GGA-PBEsol run on tetragonal CaCoSi (P4/nmm), Mn_Co defect, 1 out of 8 finished: D(E) averaged from about 0.4 eV below to about 0.4 eV above EF = 0.673 states/eV per atom
r²SCAN run on SnAs (P63/mmc), (10-10) surface, 3.4 Å film finished: average nearest-neighbor distance = 2.780 Å, z_max − z_min of the slab's atomic positions = 1.631 Å, shortest interatomic distance d_min = 2.780 Å
r²SCAN run on In6AlAs6Sb (Cm), Si substituting for As (site 2 of 6), 1 in 18 finished: ΔE_sub = 1.6 eV
HSE run on trigonal MgPb2S3 (P-3m1), (11-20) facet, 12.0 Å thick layer (remark: doubtful: the cells may differ in a second way, such as a distortion that only some of them made, so their differences needn't come from the stated change) finished: calculated Eg (direct) = 2.341 eV
BEEF-vdW run on Ta2Pd9Zn (P4/mmm), neutral Pd-on-Ta antisite, 24-atom cell, from the pure elements (remark: doubtful: it includes the strain energy of another functional's geometry) finished: energy of formation = 1.4 eV
r²SCAN run on tetragonal Cd4SnSe5 (I4/mmm), (1 0 0) facet, 8.1 Å thick layer finished: E_vac − E_VBM = 5.4 eV
GGA-PBEsol run on tetragonal LiAgAlGaS4 (I-4) finished: mean electronic dielectric constant ε∞ = 5.629, long-wavelength index of refraction (isotropic average) = 2.373, birefringence (ne − no) = 0.003
r2SCAN+rVV10 run on tetragonal LaRhPdIn2 (P4/nmm), (1 0 0) facet, 9.1 Å thick layer finished: D(E) averaged from about 0.2 eV below to about 0.2 eV above EF = 0.576 states/eV per atom